First-principles data

At the GGA-PBE level, In2GaAlO6 (space group P-6m2) (uniaxially strained by +1% along [0001]) shows a mean transverse strain ε_trans of -0.295 %. According to GGA-PBE, Hf2Ti3N5 (space group I4/mmm) (uniaxially strained by +3.6% along [001]) has a mean transverse strain ε_trans of -0.603 %. At the GGA-PBE level, HfWC2 (space group R-3m) (uniaxially strained by +1% along [1-100]) shows a mean transverse strain ε_trans of -0.232 %. According to PBE+D3(BJ), BiSb3Te6 (space group R3m) (+0.5% uniaxial strain along [1-100]) has a mean transverse strain ε_trans of -0.167 %.